Simulation summary

hydroxylated α-Al₂O₃(11̄02) substrate with 4.1 × 10¹⁴ terminal and 4.1 × 10¹⁴ bridging OH groups per cm², C atom (in CH3; bonded to 3 H, and to Al of the surface) of reacted AlMe3 (split into C2H6Al (on Al and O) and CH3 (on Al)), coverage 0.82 per nm² | HSE06 ΔSCF on r²SCAN+rVV10 geometries (remark: its lab check passed, but had no case like this; other products may be lower) | core-level C 1s binding energy (from the vacuum level of the adsorbate-free surface, calibrated to one measured line) 287.55 eV
hydroxylated (1̄11) surface of monoclinic HfO₂ with 2.3 terminal and 2.3 bridging OH groups per nm², C atom (bonded to 3 H and C; one of 6 alike) of intact adsorbed W(NtBu)2(NMe2)2, coverage 0.57 per nm² | HSE06 ΔSCF on r²SCAN+rVV10 geometries (remark: its lab check passed, but had no case like this; at best metastable, as a reacted form is lower) | core-level C 1s binding energy (from the vacuum level of the adsorbate-free surface, calibrated to one measured line) 289.99 eV
NH₂- and H-passivated Si(100)-2×1 (one of each per dimer, NH₂ lining one side of the row and H the other), C atom (in C5H2F6O2; bonded to O and 2 C, and to Si of the surface) of reacted hexafluoroacetylacetone (enol) (inserted into a surface Si-Si bond), coverage 0.85 per nm² | HSE06 ΔSCF on r²SCAN+rVV10 geometries (remark: its lab check passed, but had no case like this; other products may be lower) | core-level C 1s binding energy (from the vacuum level of the adsorbate-free surface, calibrated to one measured line) 291.19 eV
bare W(110), C atom (in CH3Al; bonded to 3 H and Al) of the adsorbed product of the step AlMe2* → AlMe* + Me* (earlier: AlMe3 monomer dissociates at its bond to Me), coverage 0.88 per nm² | PBEsol ΔSCF on r²SCAN+rVV10 geometries (remark: its lab check passed, but had no case like this; the product may have lower forms; a charge-transfer final state, so the main line may lie higher) | core-level C 1s binding energy (from the Fermi level, calibrated to one measured line) 283.49 eV
bare (010)-oriented β-Ga₂O₃ surface, C atom (bonded to H, N and C; one of 2 alike) of intact adsorbed pyridine, coverage 0.73 per nm² | PBEsol ΔSCF on r²SCAN+rVV10 geometries (remark: its lab check passed, but had no case like this; the surface is metastable, as it has a lower form) | core-level C 1s binding energy (from the vacuum level of the adsorbate-free surface, calibrated to one measured line) 292.14 eV
H/Ru(0001) (1 ML, fcc hollow), C atom (bonded to 2 H, O and C; one of 3 alike) of intact adsorbed (3-aminopropyl)triethoxysilane, coverage 0.63 per nm² | RPBE ΔSCF on r²SCAN+rVV10 geometries (remark: its lab check passed, but had no case like this; at best metastable, as a reacted form is lower) | core-level C 1s binding energy (from the Fermi level, calibrated to one measured line) 286.35 eV
bare (0001)-oriented β-Si₃N₄ surface, C atom (bonded to 3 H and C; C-C 1.53 Å; one of 3 alike) of intact adsorbed W(NtBu)2(NMe2)2, coverage 0.67 per nm² | HSE06 ΔSCF on r²SCAN+rVV10 geometries (remark: its lab check passed, but had no case like this; the surface is metastable, as it has a lower form; partly dissociated, with a bond stretched by over 18%) | core-level C 1s binding energy (from the vacuum level of the adsorbate-free surface, calibrated to one measured line) 290.07 eV
F-terminated amorphous SiO₂ (4.1 F nm⁻²), C atom (bonded to 3 H and N; one of 6 alike) of intact adsorbed HfCp(NMe2)3, coverage 0.69 per nm² | PBEsol ΔSCF on r²SCAN+rVV10 geometries (remark: its lab check passed, but had no case like this; one small patch, and a learned potential made the glass; the surface is metastable, as it has a lower form) | core-level C 1s binding energy (from the vacuum level of the adsorbate-free surface, calibrated to one measured line) 291.29 eV